First-principles data

crystal & symmetry & case & theory & remark & result \\
\hline
an isolated pair of neutral Be and Tl atoms & - & lowest electronic state found, classical scattering by the repulsive part of the potential, by centre-of-mass energy & scalar-relativistic PBE0 & not checked against measurements & MTCS at 100 eV 2.68 Å²; MTCS at 300 eV 1.50 Å²; MTCS at 1000 eV 0.685 Å²; MTCS at 3000 eV 0.299 Å² \\
a-HfO2 with a surface OH coverage of 6.7 per nm² & - & (cyclopentadienyl)tris(dimethylamido)hafnium adsorbed on a full inhibitor layer of butanoic acid (bound by nPrCOOH + OH* → C4H7O2* + H2O; 5.0 per nm²), supercell area 1.19 nm², p_gas = 10 Pa & transition-state theory on r²SCAN+rVV10 & not checked against measurements; one patch of a glass that a learned potential made; with estimated vibrations & log₁₀ of the equilibrium fractional surface coverage of the undissociated molecule at 250 °C, reactions excluded -8.6 \\
initially bare Cu(111), then modified (added H: 13.7 per nm²) & - & recoil ejection of Cu from the surface, kick along the outward normal to the Cu atom, which has 9 Cu-Cu and 3 Cu-H bonds to the surface and lies 0.79 Å below the highest atom, 0.66 nm² cell at 0 K & r2SCAN meta-GGA & - & mean length of its Cu-Cu bonds to the surface (before the kick) 2.58 Å; mean length of its Cu-H bonds to the surface (before the kick) 1.74 Å; pre-recoil Bader charge QB of the Cu that receives the kick 0.25 e; mean Bader charge on the bonded Cu neighbors before the kick 0.11 e; mean Bader charge on the bonded H neighbors before the kick -0.25 e \\
β-phase Ga2O3(010) surface after hydroxylation, with areal densities of 5.8 nm⁻² for terminal OH and 5.8 nm⁻² for bridging OH & - & reaction (O)2GaEt* + H2O → (O)2Ga(OH)* + C2H6 (co-reactant's ligand exchange; following O-H* + GaEt3 → O-GaEt2* + C2H6 and then O-H* + O-GaEt2* → (O)2GaEt* + C2H6; the grafted Ga is bonded to two O and two OH of the surface), cell cross-section 1.37 nm² parallel to the surface & r²SCAN+rVV10 & not checked against measurements & precursor-state adsorption energy before reaction (negative = bound) -1.21 eV; reaction energy from separated reactants to separated products -0.51 eV; reaction energy ΔE, separated reactants → separated products, at the most favorable site found -0.87 eV; reaction energy excluding product desorption (separated reactants to adsorbed products) -0.90 eV; energy of desorption of the gaseous product 0.39 eV \\
cyclopentadienyl formation on Rh(211) via cyclo[CH(O)CHCHCHCH]* → C5H5* + O* & - & - & optB88-vdW//rev-vdW-DF2 & not checked against measurements & ΔE_rxn (species adsorbed separately) -0.89 eV \\
loss of one H atom from adsorbed CHCHC to the surface, forming CCHC* and H*, on Al-terminated Al3Ti(110) & - & - & rev-vdW-DF2 & - & length of the breaking C-H bond in the transition state 1.58 Å; TS imaginary mode frequency with a frozen slab (absolute value) 943 cm⁻¹; Q_ads^TS (Bader, net) -3.60 e; ZPVE correction to the forward barrier height -0.16 eV \\
a free-standing (010) film of 6 cation layers cut from polar orthorhombic (Pca21) ZrO2 & - & polar axis c, with 2 H2O taken up on each face per 27 Å² cell & HSE06 on r²SCAN+rVV10 geometries & not checked against measurements & excess energy over the bulk monoclinic (P21/c) polymorph and free H2O molecules at 0 K 47.1 meV per cation; relative energy of the parent bulk polymorph, referenced to bulk monoclinic P21/c 62.7 meV per cation \\
Al(111) + 0.9 H nm⁻² (terrace) & - & etch step *AlH + *H → AlH2(g) (the Al is an adatom, and takes H from the terrace), simulation cell with a 1.10 nm² cross-section parallel to the surface & rev-vdW-DF2//r²SCAN+rVV10 & not checked against measurements; the saddle may be that of another motion & activation energy from the initial state 0.10 eV; reverse activation energy from the adsorbed products 0.53 eV \\
InGaZnO4 quenched into the amorphous state at 3 K ps⁻¹ & - & In atom (with a share of the trapped electrons; neighbours O at 2.16, 2.22, 2.24, 2.27 and 2.36 Å; nearest metal Ga at 2.76 Å; 4.39 Å from the defect) at interstitial H (charge -1; as a hydroxyl; nearest metals Zn at 2.3 Å, Zn at 2.5 Å, In at 2.6 Å, In at 2.6 Å and Ga at 3.0 Å) & r²SCAN ΔSCF & not checked against measurements; a learned potential made the glass; it may ionize in a larger cell; metals trap two of the electrons, and in HSE06 such forms are almost never as stable as charge +1; without the cell's charged background, about 0.2 eV higher per unit of positive charge & In 3d core-level binding energy shift relative to the In average in the defect-free film -1.03 eV \\
low-cristobalite SiO2 (101) facet terminated by single silanols at 4.9/nm² & - & Hf atom (in Br3Hf; bonded to 3 Br, and to 2 O of the surface) of the adsorbed product of the step O-H* + HfBr4 → O-HfBr3* + HBr, coverage = 0.61/nm2 & HSE06 ΔSCF on r²SCAN+rVV10 geometries & not checked against measurements; the product may have lower forms; less sure for a transition metal in a compound & hafnium 4f7/2 core-electron binding energy shift (ΔCEBE) from Hf bonded to 4 Br in gaseous HfBr4 -0.76 eV \\
gas-phase dissociative electron attachment e⁻ + MoO(NMe2)2 → MoO(NMe2) + NMe2⁻ & - & - & ωB97M-V//ωB97X-D3(BJ) & not checked against measurements & thermodynamic threshold energy at 0 K 2.82 eV \\
SiCl4/Si0.5Ge0.5(100)-p(2×2), bare surface, buckled dimers & - & coverage 0.82 per nm², reacted: split into SiCl3 (on Ge) and Cl (on Si), 1 Si-Cl bond opened & RPBE-D3//r²SCAN+rVV10 & the same calculation in r2SCAN+rVV10 missed its lab check; one random arrangement of the alloy; other products may be lower & reactive chemisorption energy, gas-phase reference (negative = exothermic) -1.93 eV \\
thermal-mode ALD Ir on Ir(211) (precursor: Ir(CH2CHCH2)3, co-reactant: H2O) & - & doses: 10 Pa for 2 s then 100 Pa for 10 s, with 5 s purges & a mean-field microkinetic model on optB88-vdW//rev-vdW-DF2 (worse than guessing on published processes) & this model missed its lab check; every site acts as a step edge in the model; the precursor already loosens a ligand as it lands; the model has no sink for the precursor's carbon, so any that stays limits growth; unlimited, CVD-like growth from an endless supply of gas, with solid C favoured & net per-cycle Ir growth at 400 °C 45 atoms/nm² \\
amorphous oxide with a metal composition of In:Ga:Zn = 1:3:2 & - & O atom (bonded to 2 In and 2 Zn at 1.98 to 2.21 Å), quenched, defect-free, sample ID 2 & r2SCAN meta-GGA & such values missed their lab check; a learned potential made the glass & oxygen-17 quadrupolar coupling C_Q 2.64 MHz; quadrupolar asymmetry 0.84 \\
one arsenic atom incorporated on the silicon sublattice of TiSi at 5.0 Å below the Si/Ti-terminated (210) face & - & axes b < c < a & BEEF-vdW on rescaled rev-vdW-DF2 geometries & the same calculation in rev-vdW-DF2 missed its lab check on pure metals & substitution energy of As for Si (As referenced to gas-phase AsH3 minus 3/2 H2, Si to solid Si) -0.31 eV \\
disordered RuO2 layer on Ru(0001), with 3.8 OH per nm² (a model of ruthenium's native oxide) & - & inhibitor layer of aniline (bound by aniline + OH* → C6H6N* + H2O), 1.57 nm² cell & r²SCAN+rVV10 & this method missed its lab check on layers' densities and losses; one patch of a glass that a learned potential made; sensitive to the site & ΔE_rxn per added molecule, 0 → 0.6 nm⁻² -0.81 eV; ΔE_rxn per added molecule, 0.6 → 1.3 nm⁻² -0.86 eV; ΔE_rxn per added molecule, 1.3 → 1.9 nm⁻² -0.77 eV; ΔE_rxn per added molecule, 1.9 → 2.5 nm⁻² -0.43 eV \\
MgO & Fm-3m & V on Mg's site, neutral, 3 unpaired electrons & HSE06 hybrid DFT & - & V self-force constant (same in all directions) 18.5 eV/Å² \\
charge-compensated Sc-doped tetragonal HfO2 (P42/nmc) with Sc on 18.8% of cation sites and vacancies on 4.69% of O sites & - & unstressed, disorder represented by a single Hf26Sc6O61 quasirandom cell & r2SCAN meta-GGA & the same calculation in r2SCAN+rVV10 missed its lab check; the tetragonal cell is distorted, and is tetragonal only on average; nearer to cubic than to tetragonal & mean static dielectric constant at fixed strain 24.4; smallest principal value of εr^S (static) 22.2; middle eigenvalue of the static dielectric tensor at fixed strain 24.1; ε_max^S (static, largest principal value) 26.8 \\
zinc-blende AlP & - & O incorporated on the P sublattice (OP), off-centre O configuration with q = +1, phonon–electron scattering omitted & PBEsol (partly with r²SCAN force constants) + T-matrix and Boltzmann transport & the same calculation in r2SCAN missed its lab check on dopants that give free carriers; the defect's scattering is probably a little low & 300 K lattice thermal conductivity at a defect density of 1E17 cm-3 82.5 W m-1 K-1; κph (T = 300 K, n_def = 1 × 10¹⁸ cm⁻³) 81.1 W m-1 K-1; phonon contribution to the thermal conductivity at room temperature with 1 × 10¹⁹ defects per cm³ 70.9 W m-1 K-1; lattice thermal conductivity κL (300 K, 1e20 defects/cm³) 41.2 W m-1 K-1; κph (T = 300 K, n_def = 1 × 10²¹ cm⁻³) 15.9 W m-1 K-1 \\
bare Si(100), with buckled dimers (p(2×2)) versus dried amorphous SiO2, with strained, exposed Si and 1.4 free OH per nm² & - & initial uptake of GeCl4 with no inhibitor, precursor partial pressure 10 Pa & transition-state theory on r²SCAN+rVV10 (no better than guessing on published processes) & this method missed its lab check on sticking probabilities; first steps on ideal surfaces, not a film's selectivity; one patch of a glass that a learned potential made; the limits are for a further step that takes 1 s or no time; the slab has a lower form; this approach missed its lab check on selectivity; uptake on bare Si may be too low & decadic logarithm of the uptake rate on bare Si normalized to that on dried SiO2 (lower limit, 400 °C) 2.8; decadic logarithm of the uptake rate on bare Si normalized to that on dried SiO2 (lower limit, 500 °C) 2.5; decadic logarithm of the uptake rate on bare Si normalized to that on dried SiO2 (lower limit, 600 °C) 2.4; upper bound on the difference in log10 uptake rate at 400 °C (bare Si minus dried SiO2) 6.6; upper bound on the difference in log10 uptake rate at 500 °C (bare Si minus dried SiO2) 6.1; upper bound on the difference in log10 uptake rate at 600 °C (bare Si minus dried SiO2) 5.5 \\
gaseous PtCl2 & - & 10 Pa in a N2 background of 100 Pa & unimolecular rate theory on CCSD(T)//PBE0-D3(BJ) & the same calculation in ωB97M-V missed its lab check on main-group rates; the program warned about an electronic state; spin-orbit coupling is treated only roughly & log10 of an upper bound on the total one-step unimolecular decomposition rate in s⁻¹ at 100 °C -36.2; log10 of an upper bound on the total one-step unimolecular decomposition rate in s⁻¹ at 200 °C -26.3; log10 of an upper bound on the total one-step unimolecular decomposition rate in s⁻¹ at 300 °C -19.9; log10 of an upper bound on the total one-step unimolecular decomposition rate in s⁻¹ at 400 °C -15.5 \\
CuAl2 & I4/mcm & Ag incorporated on the Cu sublattice (AgCu) & RPBE + defect scattering theory & not checked against measurements & isotropic average of the dilute-limit defect resistivity per at.% 0.532 μΩ cm per at.% \\
β-Si3N4(0001) (surface groups per nm²: 6.0 Si-H, 6.0 NH) & - & reaction Si-H* + SiMe3(NMe2) → Si-NMe2* + SiHMe3 (SiMe3(NMe2) = (dimethylamino)trimethylsilane), cell footprint 1.50 nm² & r²SCAN+rVV10 & - & Bader partial charge on the reacting H atom in the transition-state structure -0.69 e; Bader partial charge on the reacting N atom in the transition-state structure -1.49 e \\
H-adsorbed Ni(110) (θ = 17.7 H/nm², initially adsorbate-free surface) & - & simulation cell with a 0.68 nm² cross-section parallel to the surface & rev-vdW-DF2//r²SCAN+rVV10 & its electronic state is in doubt; r2SCAN+rVV10 missed its lab check on level shifts & WF 5.40 eV; ΔΦ relative to the unmodified surface 0.62 eV \\